Computed values

## Zn2SnGeN4 (Pmn21, #31), electrons as charge carriers
r2SCAN with spin–orbit coupling results
highest power factor over relaxation time (300 K): 1.4 ×10¹⁰ W/(m K² s)
highest power factor over relaxation time (600 K): 4.0 ×10¹⁰ W/(m K² s)
highest power factor over relaxation time (900 K): 7.2 ×10¹⁰ W/(m K² s)

## barium yttrium iron oxide (BaYFe2O5) (Pmma, #51)
r2SCAN+U results
computed band gap: 1.34 eV

## barium strontium nickel oxide (BaSrNi2O6) (P-6m2, #187)
r²SCAN results
powder d: 0.31 pm/V
largest d with pump and harmonic polarised alike: 0.45 pm/V
Miller ratio: 0.003 pm/V

## half-Heusler GdPtSb
r2SCAN and HSE06 results
largest longitudinal e: 0.35 C/m²
largest longitudinal d: 3.8 pC/N
largest shear d: 6.5 pC/N
size of hydrostatic d: 0.0 pC/N
largest longitudinal g: 24.1 mV m/N
largest thickness coupling k2: 0.5 %

## intermetallic NaLi5Sn4 (R3m, #160), electrons as charge carriers
r2SCAN with spin–orbit coupling results
remark: The undoped crystal's own electrons and holes change the coefficient by 10 μV/K or more up to 10²¹ per cm³ at 300 K, up to 10²¹ at 600 K and up to 10²¹ at 900 K, and the second set's often at heavier doping and lower temperature too. Those values hang on the overlap, and on giving electrons and holes the same relaxation time. r2SCAN can close a real gap. HSE06 gives these bands no gap
highest power factor over relaxation time (300 K): 1.9 ×10¹⁰ W/(m K² s)
highest power factor over relaxation time (600 K): 6.2 ×10¹⁰ W/(m K² s)
highest power factor over relaxation time (900 K): 10 ×10¹⁰ W/(m K² s)

## Ca6PtO8 (Fm-3m), holes
HSE06 with spin–orbit coupling results
Seebeck coefficient at 900 K (doping 1e+18 per cm³): 788 μV/K
Seebeck coefficient at 900 K (doping 1e+19 per cm³): 590 μV/K
Seebeck coefficient at 900 K (doping 1e+20 per cm³): 391 μV/K
Seebeck coefficient at 900 K (doping 1e+21 per cm³): 188 μV/K

## strontium indium tantalum oxide (Sr2InTaO6) (I4/m, #87), electrons as charge carriers
r2SCAN with spin–orbit coupling results
highest power factor over relaxation time (300 K): 6.0 ×10¹⁰ W/(m K² s)
highest power factor over relaxation time (600 K): 15 ×10¹⁰ W/(m K² s)
highest power factor over relaxation time (900 K): 21 ×10¹⁰ W/(m K² s)

## KNdSiS4 (P21, #4)
r2SCAN+rVV10 and r2SCAN results
elastic constant (C44): 11.2 GPa
elastic constant (C55): 15.7 GPa
elastic constant (C66): 16.3 GPa
elastic constant (C15): -11.1 GPa
elastic constant (C25): 0.8 GPa
elastic constant (C35): 0.3 GPa

## vanadium dioxide(B)
r2SCAN+U results
percent change of axes for 1 percent of volume (a): 0.29
percent change of axes for 1 percent of volume (b): 0.21
percent change of axes for 1 percent of volume (c): 0.44

## NaInS2 (R-3m)
r²SCAN results
rms displacement along one axis at 298 K (Na): 0.131 Å
rms displacement along one axis at 298 K (In): 0.093 Å
rms displacement along one axis at 298 K (S): 0.093 Å

## hafnium titanium oxide (Hf7TiO16) (P1, #1), temp. 600 K
r²SCAN results
frequency below which heat is carried (50%): 59 cm-1
frequency below which heat is carried (90%): 242 cm-1

## silver copper oxide (AgCuO2) (C2/m, #12), electrons as charge carriers
r2SCAN with spin–orbit coupling results
remark: The undoped crystal's own electrons and holes change the coefficient by 10 μV/K or more up to 10²⁰ per cm³ at 300 K, up to 10²¹ at 600 K and up to 10²¹ at 900 K, and the second set's often at heavier doping and lower temperature too. Those values hang on the overlap, and on giving electrons and holes the same relaxation time. r2SCAN can close a real gap. HSE06 gives these bands a gap of 0.83 eV
Seebeck coefficient at 600 K (doping 1e+18 per cm³): -20 μV/K
Seebeck coefficient at 600 K (doping 1e+19 per cm³): -22 μV/K
Seebeck coefficient at 600 K (doping 1e+20 per cm³): -35 μV/K
Seebeck coefficient at 600 K (doping 1e+21 per cm³): -112 μV/K